Simulation summary

* Y2MgSeS3 in No. 63: DFT-r2SCAN calculated density 3.10 g cm⁻³, energy relative to competing phases 97 meV atom⁻¹, cohesive energy (E_coh) 5.10 eV atom⁻¹